Calculated properties

Formula; Space group; System; Theory; Unrelaxed formation energy [eV]; Change of net moment [μB]
CuZrSi2; P4/nmm, #129; neutral zirconium vacancy (VZr), Zr-rich limit; r2SCAN; 5.19; 0.0